[r²SCAN+D3(BJ)] CdAt2 (R-3m, rhombohedral), two-dimensional structure, 2 ML: hole mass (harmonic mean over directions) = 0.488 m_e
[vdW-DF-cx] PbCdI4 (C2/m), sheet, 1 layer: hole mass (harmonic mean over directions) = 0.834 m_e
[LDA] VTe2H (R3m, rhombohedral), two-dimensional structure, 2 ML: hole mass (harmonic mean over directions) = 0.305 m_e
[r²SCAN+D3(BJ)] bismuth selenide BiSe2 (C2/m, monoclinic): hole mass (harmonic mean over directions) = 0.245 m_e
[r²SCAN+rVV10] Al4Si4Te3Se (Pm): hole mass (harmonic mean over directions) = 0.383 m_e, shear modulus (Hill average) = 21.84 GPa, Young's modulus (Hill average) = 53.99 GPa, energy of mixing from AlSiTe and AlSiSe in the R-3m structure = 4.983 meV/atom, Poisson's ratio (Hill average) = 0.236
[r²SCAN] LaTeO4F (C2/m, monoclinic) (remark: doubtful): hole mass (harmonic mean over directions) = 4.838 m_e
[r²SCAN] barium oxide BaO3 (Aea2, orthorhombic): hole mass (harmonic mean over directions) = 2.426 m_e
[PBEsol] HgSb2Se2Cl2 (C2/m, monoclinic): hole mass (harmonic mean over directions) = 0.413 m_e, shear modulus (Hill average) = 8.57 GPa, Young's modulus (Hill average) = 22.49 GPa, Poisson's ratio (Hill average) = 0.313, longitudinal speed of sound in a polycrystal = 2.318 km/s, transverse speed of sound in a polycrystal = 1.210 km/s
[PBEsol+D3(BJ)] SnMgSi2O6 (R3, rhombohedral): hole mass (harmonic mean over directions) = 1.257 m_e
[LDA] SrBe2PAs (I4mm): hole mass (harmonic mean over directions) = 0.185 m_e
[r²SCAN] ZnCdGe2O6 (R3): hole mass (harmonic mean over directions) = 1.885 m_e, energy of mixing from ZnGeO3 and CdGeO3 in the R3c structure = 25.81 meV/atom
[HSE12] InGeTe3 (P-31m, trigonal) (remark: doubtful): hole mass (harmonic mean over directions) = 0.294 m_e
[r²SCAN] AlGa4In2ScAs8 (Pm, monoclinic): hole mass (harmonic mean over directions) = 0.192 m_e, energy of mixing from In3Ga4AlAs8 and Sc3Ga4AlAs8 in the Pm structure = 2.668 meV/atom
[PBEsol] Mg2SrBa3S4Br4 (Amm2, orthorhombic) (remark: doubtful): hole mass (harmonic mean over directions) = 0.780 m_e
[r²SCAN+D3(BJ)] BSe (Fmm2, orthorhombic), two-dimensional structure, 1L: hole mass (harmonic mean over directions) = 0.213 m_e
[r²SCAN] LaHCl2 (Cmcm, orthorhombic) (remark: doubtful): hole mass (harmonic mean over directions) = 2.497 m_e
[r²SCAN] strontium scandium bismuth oxide Sr2ScBiO6 (P21/c, monoclinic) (remark: doubtful): hole mass (harmonic mean over directions) = 2.775 m_e
[rVV10] hafnium platinum sulfide Hf3PtS8 (P2/m, monoclinic), two-dimensional structure, 2 ML: hole mass (harmonic mean over directions) = 0.491 m_e
[LDA] CdPb2O2I2 (C2/m, monoclinic): hole mass (harmonic mean over directions) = 1.103 m_e
[r²SCAN] strontium lead telluride Sr5PbTe6 (P-31m, trigonal): hole mass (harmonic mean over directions) = 0.644 m_e, shear modulus (Hill average) = 20.74 GPa, Young's modulus (Hill average) = 52.08 GPa, energy of mixing from SrTe and PbTe in the P63/mmc structure = 4.385 meV/atom, Poisson's ratio (Hill average) = 0.256, longitudinal speed of sound in a polycrystal = 3.498 km/s
[r²SCAN] AlGa2BAs4 (R3m, rhombohedral): hole mass (harmonic mean over directions) = 0.143 m_e
[r²SCAN] CdZn2Li3Rb3S6 (F222, orthorhombic) (remark: doubtful): hole mass (harmonic mean over directions) = 0.861 m_e
[mBJ] aluminum indium antimonide AlIn5Sb6 (P31m, trigonal): hole mass (harmonic mean over directions) = 0.111 m_e
[r²SCAN+D3(BJ)] calcium indium sulfide Ca2In2S5 (P-3m1, trigonal): hole mass (harmonic mean over directions) = 0.744 m_e